Computed values

Task: estimate the RPBE result for rock-salt LaP in Fm-3m (remark: without LO-TO splitting).
Answer: top zone-centre optical mode 154 cm-1